{"compound": "GaMg₃", "space_group": "No. 139", "method": "DFT-r2SCAN", "electron occupation of the 4s subshell per gallium atom": 1.7, "normalized first moment of the occupied Ga 4s projected density of states about EF [eV]": -6.12, "electron occupation of the 4p subshell per gallium atom": 3.5, "normalized first moment of the occupied Ga 4p projected density of states about EF [eV]": -2.62}
{"compound": "Sn₆In₂Ba", "space_group": "No. 71", "method": "DFT-r2SCAN", "electron occupation of the 5s subshell per tin atom": 1.6, "normalized first moment of the occupied Sn 5s projected density of states about EF [eV]": -7.05, "electron occupation of the 5p subshell per tin atom": 2.6, "normalized first moment of the occupied Sn 5p projected density of states about EF [eV]": -3.00}